## RbPd₂Se₃ (No. 164)
r2SCAN+rVV10 shifted to the HSE06 gap results
refractive index at 589 nm (across c): 3.56
refractive index at 589 nm (along c): 3.26

## BaAgScSeS₂ (No. 63)
r2SCAN shifted to the HSE06 gap results
refractive index at long wavelengths: 2.57
electronic permittivity: 6.61
refractive index at 589 nm: 2.85
birefringence at long wavelengths: 0.123
birefringence at 589 nm: 0.251
onset of direct absorption at 1 per μm: 2.16 eV